Simulation summary

PBEsol, harmonic run on orthorhombic LuAcS3 (space group #63) finished: lowest Γ-point optical phonon frequency (PBEsol, negative if imaginary) = 54 cm-1, highest zone-centre vibrational frequency in PBEsol neglecting LO–TO splitting = 353 cm-1, lowest cell-doubling zone-boundary phonon frequency from PBEsol (imaginary frequencies given as negative) = 37 cm-1, most negative phonon frequency (PBEsol, 0 if no imaginary modes) = 0 cm-1, upper edge of the PBEsol phonon spectrum = 353 cm-1, average phonon wavenumber in GGA-PBEsol = 171 cm-1
r2SCAN+U run on trigonal Li3CrF6 (space group #163) (remark: the magnetic order is undecided) finished: net magnetization = 0.3 μ_B/atom
r2SCAN meta-GGA run on monoclinic K2IrBr2F4 (space group #12) (remark: the magnetic order is undecided) finished: highest magnetic moment on any atom = 0.53 Bohr magnetons, magnetic polarization J = 0.06 T, energy gain of the FM state over the most stable alternative spin configuration = 0.0 meV per magnetic atom
r2SCAN meta-GGA run on orthorhombic Pa3Au (space group #66), no spin finished: density = 15.64 g/cm³, energy of cohesion = 5.61 eV atom⁻¹, electronic density of states at the Fermi level N(EF) = 2.128 per eV per atom